1. substrate-free ZrO$_2$ film 6 cation layers thick, cut parallel to the (110) plane of the tetragonal P42/nmc crystal, indexed in a 3.6 × 3.6 × 5.2 Å basis, double-sided H$_2$O adsorption, 1 per side per 26 Å² cell: r2SCAN+rVV10 (remark: not checked against measurements; it may have no barrier to the lower form; sensitive to the arrangement of H; only metastable) layer-averaged cation Bader charge (cation layer 1, numbered from the side with the higher vacuum level) 2.66 e, layer-averaged cation Bader charge (cation layer 2, numbered from the side with the higher vacuum level) 2.69 e, layer-averaged cation Bader charge (cation layer 3, numbered from the side with the higher vacuum level) 2.68 e, layer-averaged cation Bader charge (cation layer 4, numbered from the side with the higher vacuum level) 2.69 e, layer-averaged cation Bader charge (cation layer 5, numbered from the side with the higher vacuum level) 2.68 e, layer-averaged cation Bader charge (cation layer 6, numbered from the side with the higher vacuum level) 2.66 e